First-principles data

* W2Te5Se (P1): hybrid DFT (HSE06) (remark: doubtful: it includes the strain energy of another functional's geometry) energy of mixing from WTe3 and WSe3 in the Cmcm structure 15.09 meV/atom